First-principles data

Crystal & System & Functional & Remark & Energy change on desorption of the etch product [eV] \\
\hline
ZrO$_2$($\bar{1}$11) (monoclinic, fluorinated surface, 18.0 F/nm²) & reaction Zr(HCOO)3* + F* → Zr vacancy + ZrF(HCOO)3(g) at a top Zr atom (originally bonded to already come out onto the surface, 6.4 Å from its site, and has 6 F), after surface restructuring, in a cell of 1.33 nm² & r²SCAN+rVV10 & not checked against measurements; includes a rearrangement of the surface; the surface has many rebuilt forms, and lower ones may exist; the surface is metastable, as it has a lower form & 3.80 \\
Ir(111) with a single adatom & reaction Ir(acac)3* → Ir(acac)3(g) at the added Ir atom (originally bonded to 3 Ir), 1.59 nm^2 surface supercell & RPBE//r²SCAN+rVV10 & not checked against measurements; a state may be metastable & -1.78 \\
(10$\bar{1}$4) surface of NiCl$_2$ & reaction Ni(OCH3)2* → Ni vacancy + Ni(OCH3)2(g) at a top Ni atom (originally bonded to 5 Cl), 1.44 nm^2 surface supercell & ωB97M-V//r²SCAN+rVV10 & not checked against measurements & 4.31 \\
β-ZrF$_4$(100) slab & reaction Zr(C2H5)* + 3 F* → Zr vacancy + ZrF3(C2H5)(g) at a top Zr atom (originally bonded to 6 F), 1.54 nm^2 surface supercell & RPBE//r²SCAN+rVV10 & not checked against measurements & 0.50 \\
pristine rutile SnO$_2$(110) & reaction Sn(CH3COO)4* + 4 H* (on O) → Sn vacancy holding 4 H + Sn(CH3COO)4(g) at a top Sn atom (originally bonded to 5 O), 1.29 nm^2 surface supercell & HSE06-D3(BJ)//r²SCAN+rVV10 & not checked against measurements; a state may be metastable; crowded by its periodic images; sensitive to the slab's thickness & 3.56 \\
(110) surface of MgF$_2$ & reaction Mg(CO)2* + 2 F* → Mg vacancy + MgF2(CO)2(g) at a top Mg atom (originally bonded to 5 F), 1.58 nm^2 surface supercell & r²SCAN+rVV10 & not checked against measurements; a state may be metastable & 4.24 \\
F-covered amorphous Al$_2$O$_3$ (7.2 F atoms/nm²) & reaction Al(OCH3)2* + F* → Al vacancy + AlF(OCH3)2(g) at a top Al atom (originally bonded to 2 O and 2 F), 1.11 nm^2 surface supercell & ωB97M-V//r²SCAN+rVV10 & not checked against measurements; one patch of a glass that a learned potential made; the surface is metastable, as it has a lower form & 3.55 \\
clean MgO(100) & reaction Mg(CF3COO)2* + 2 H* (on O) → Mg vacancy holding 2 H + Mg(CF3COO)2(g) at a top Mg atom (originally bonded to 5 O), 1.41 nm^2 surface supercell & r²SCAN+rVV10 & not checked against measurements; a state may be metastable & 3.74 \\
(100) surface of HfF$_4$ & reaction Hf(CH3)2* + 2 F* → Hf vacancy + HfF2(CH3)2(g) at a top Hf atom (originally bonded to 6 F), 1.52 nm^2 surface supercell & rev-vdW-DF2//r²SCAN+rVV10 & not checked against measurements & 2.41 \\
5-fold site of α-AlF$_3$(01$\bar{1}$2) & reaction AlI3* → Al vacancy + AlI3(g) at a top Al atom (originally bonded to 5 F), 1.92 nm^2 surface supercell & HSE06-D3(BJ)//r²SCAN+rVV10 & not checked against measurements; a state may be metastable & 2.56 \\
amorphous-state AlOF & reaction Al(hfac)2* + F* → Al vacancy + AlF(hfac)2(g) at a top Al atom (originally bonded to 4 F and 2 O), after surface restructuring, in a cell of 1.39 nm² & rev-vdW-DF2//r²SCAN+rVV10 & not checked against measurements; a state may be metastable; one site of one small amorphous model & 3.30 \\
bare bixbyite In2O3(111) & reaction InCl3(py)* + 3 H* (on O) → In vacancy holding 3 H + InCl3(py)(g) (py = pyridine) at a top In atom (originally bonded to 5 O), 1.78 nm² cell & ωB97M-V//r²SCAN+rVV10 & not checked against measurements; a state may be metastable; the last uptake includes an O atom's return to its site & 2.76 \\